At the r2SCAN+U level, triclinic CsWH2F8 (P-1) shows a formation energy of -2.50 eV per atom.
At the r²SCAN level, monoclinic YCu11Si (C2/m) shows a formation energy of -0.14 eV per atom.
At the r²SCAN level, tetragonal RhIr2 (P4/mmm) shows a formation energy of -0.01 eV per atom.
According to r²SCAN, monoclinic Sr5Ge5Si2 (C2/m) has a formation energy of -0.52 eV per atom.
At the r²SCAN level, Ba3Sr2Au2 (C2/m) shows a formation energy of -0.49 eV per atom.
At the r2SCAN+rVV10 level, rhombohedral K4SrCl6 (R-3c) shows a formation energy of -2.42 eV per atom.
According to r²SCAN, rhombohedral Ca2LaAg2Ge2 (R-3m) has a formation energy of -0.54 eV per atom.
According to r²SCAN, monoclinic Sr2Ag6ZnGa (C2/m) has a formation energy of -0.16 eV per atom.
According to r²SCAN, tetragonal Mn2RhAuN (P4/mmm) has a formation energy of -0.41 eV per atom.
At the r²SCAN level, tetragonal Cu2Au5Zn (I4/mmm) shows a formation energy of -0.07 eV per atom.
According to r²SCAN, tetragonal SrPtN (P4_2/mmc) has a formation energy of -0.82 eV per atom.
At the r2SCAN+U level, orthorhombic YNi(SO4)(OH)3 (Pnma) shows a formation energy of -1.93 eV per atom.
According to r²SCAN, Pd6Au5In (Immm) has a formation energy of -0.24 eV per atom.
According to r²SCAN, cubic Ba2CeRhO6 (Fm-3m) has a formation energy of -2.67 eV per atom.
At the r2SCAN+rVV10 level, RbYBe2Cl8 (R-3) shows a formation energy of -2.14 eV per atom.
At the r²SCAN level, orthorhombic La3RuAg (Pnma) shows a formation energy of -0.32 eV per atom.
At the r²SCAN level, Ba6CeO8 (Fm-3m) shows a formation energy of -2.97 eV per atom.
According to r²SCAN, orthorhombic Mg14NbZn (Amm2) has a formation energy of 0.07 eV per atom.
According to r2SCAN+rVV10, monoclinic RhTeI (P2_1/m) has a formation energy of -0.42 eV per atom.
According to r²SCAN, RbLi3Cd4F12 (Im-3) has a formation energy of -2.68 eV per atom.
According to r²SCAN, tetragonal SrCaCl2F2 (P4/nmm) has a formation energy of -3.55 eV per atom.
According to r2SCAN+rVV10, BaScBi3 (Pbcm) has a formation energy of -0.74 eV per atom.
According to r2SCAN+rVV10, rhombohedral Cs4Y3PaS8 (R-3m) has a formation energy of -2.05 eV per atom.
At the r²SCAN level, rhombohedral Y2PtAl6Ge4 (R-3m) shows a formation energy of -0.65 eV per atom.
According to r2SCAN+rVV10, Rb2PbUSe4 (P2/m) has a formation energy of -1.37 eV per atom.
At the r²SCAN level, SrIr2Ge2 (I4/mmm) shows a formation energy of -0.72 eV per atom.
According to r2SCAN+rVV10, monoclinic AuSb5 (C2/m) has a formation energy of 0.02 eV per atom.
According to r2SCAN+rVV10, monoclinic C13H16FNO (P2_1) has a formation energy of -0.23 eV per atom.
At the r2SCAN+rVV10 level, monoclinic Cs3SbAt (C2/m) shows a formation energy of -0.98 eV per atom.
At the r2SCAN+U+rVV10 level, trigonal Cs3AgCo2Cl8 (P-3m1) shows a formation energy of -1.55 eV per atom.
At the r²SCAN level, NaAmO2(CO3) (P63/mmc) shows a formation energy of -2.07 eV per atom.
At the r²SCAN level, W2RhPt5 (Amm2) shows a formation energy of -0.24 eV per atom.